Calculated properties

Calculations on TiVMn2 (space group Fm-3m) with r²SCAN yield a mass per unit volume of 6.64 g/cm3, a decomposition energy (negative if stable) of 22 meV per atom, an energy of cohesion of 4.11 eV atom⁻¹ and a D(E$_{F}$) of 0.66 per eV per atom.
Calculations on CrSeBr (space group P$\bar{3}$m1, no. 164) with r²SCAN+rVV10 yield a mass per unit volume of 5.08 g/cm3, a decomposition energy (negative if stable) of -8 meV per atom and an energy of cohesion of 3.59 eV atom⁻¹.
Calculations on La2ZrO5 (space group Pbam) (no spin) with r²SCAN yield a mass per unit volume of 6.79 g/cm3 and an energy of cohesion of 7.16 eV atom⁻¹.
Calculations on Lu2Fe9B (space group P6/mmm) with r²SCAN yield a mass per unit volume of 8.81 g/cm3, an energy of cohesion of 4.83 eV atom⁻¹ and a D(E$_{F}$) of 0.507 per eV per atom.